DFT results

## ordered NaBr0.75I0.25 (No. 221)
r2SCAN results
mh* (harmonic average over directions): 0.972 m_e

## LaBiFeAlO6 (No. 146)
HSE06 results
remark: not the ground state
mh* (harmonic average over directions): 1.757 m_e
largest local magnetic moment (spin contribution): 4.162 μ_B

## ordered Ga0.4Al0.6As (No. 8)
r2SCAN results
mh* (harmonic average over directions): 0.212 m_e

## ZnHfS2O (No. 9)
HSE06 results
mh* (harmonic average over directions): 0.555 m_e
shear modulus (VRH average): 50.99 GPa
Young's modulus (Voigt–Reuss–Hill average): 133.3 GPa
maximum zone-centre vibrational frequency of the computational cell: 678.2 cm^-1
polycrystalline Poisson's ratio ν (Hill average): 0.307
polycrystalline P-wave velocity: 5.457 km s⁻¹

## SrBaMgPAs (No. 36)
PBEsol results
mh* (harmonic average over directions): 0.415 m_e
shear modulus (VRH average): 24.37 GPa
Young's modulus (Voigt–Reuss–Hill average): 60.87 GPa
maximum zone-centre vibrational frequency of the computational cell: 293.6 cm^-1
polycrystalline Poisson's ratio ν (Hill average): 0.248
polycrystalline P-wave velocity: 4.211 km s⁻¹

## MgHg2ZnTe2S2 (No. 42)
r2SCAN results
mh* (harmonic average over directions): 0.180 m_e
maximum zone-centre vibrational frequency of the computational cell: 304.3 cm^-1
enthalpy of mixing ΔH_mix from the I-42m end members MgHg2ZnS4 and MgHg2ZnTe4: 43.78 meV/atom

## KCoS2 (No. 160)
r²SCAN+rVV10 results
mh* (harmonic average over directions): 2.451 m_e

## CsNaHgS2 (No. 119)
r2SCAN results
mh* (harmonic average over directions): 0.618 m_e

## In3Ga3Sb2As2P2 (No. 8)
HSE12 results
mh* (harmonic average over directions): 0.163 m_e
enthalpy of mixing ΔH_mix from the Cm end members In3Ga3Sb2P4 and In3Ga3Sb2As4: -2.532 meV/atom

## Fr2Cs2CuBr3 (No. 65)
r²SCAN+D3(BJ) results
remark: doubtful
mh* (harmonic average over directions): 1.886 m_e

## K2Ga2S2TeSe (No. 6)
PBEsol results
remark: doubtful
mh* (harmonic average over directions): 0.793 m_e

## Ca2CdIBr5 (No. 8)
HLE17 results
mh* (harmonic average over directions): 1.055 m_e

## Sn3PbCl8 (Cm)
TM results
mh* (harmonic average over directions): 1.667 m_e

## VPb2Cl6 (No. 12)
r2SCAN results
mh* (harmonic average over directions): 2.320 m_e
largest local magnetic moment (spin contribution): 2.639 μ_B

## Mg4TaNbN6 (No. 5)
AM05 results
mh* (harmonic average over directions): 0.497 m_e

## KNa2Au3SbP (No. 160)
r2SCAN results
mh* (harmonic average over directions): 0.208 m_e
maximum zone-centre vibrational frequency of the computational cell: 328.8 cm^-1
enthalpy of mixing ΔH_mix from the R-3m end members KNa2Au3P2 and KNa2Au3Sb2: 7.512 meV/atom

## MgZn5Se4Te2 (P31m)
PBEsol results
mh* (harmonic average over directions): 0.265 m_e
shear modulus (VRH average): 23.30 GPa
Young's modulus (Voigt–Reuss–Hill average): 61.39 GPa
elastic stiffness coefficient c11: 89.44 GPa
elastic stiffness coefficient c12: 43.17 GPa

## CaMg3Te4 (Pm-3m)
PBEsol results
remark: doubtful: the gap is so narrow that the bands may be inverted
mh* (harmonic average over directions): 0.255 m_e

## SrPbMgO2ICl (No. 8)
PBEsol results
mh* (harmonic average over directions): 1.006 m_e
shear modulus (VRH average): 16.95 GPa
Young's modulus (Voigt–Reuss–Hill average): 42.56 GPa
polycrystalline Poisson's ratio ν (Hill average): 0.256
polycrystalline P-wave velocity: 3.106 km s⁻¹

## Cd2Si2AsN3 (No. 5)
HISS results
mh* (harmonic average over directions): 0.651 m_e

## Ga2SSe2 (No. 44)
r²SCAN+D4 results
mh* (harmonic average over directions): 1.084 m_e

## BaCa2SrNb2O9 (P-3m1)
r²SCAN+D3(BJ) results
remark: doubtful
mh* (harmonic average over directions): 1.957 m_e

## In2SnS5 (No. 1)
v2-sregTM results
mh* (harmonic average over directions): 0.946 m_e

## Sr4PBiO (No. 107)
PBEsol+D3 results
remark: doubtful
mh* (harmonic average over directions): 0.282 m_e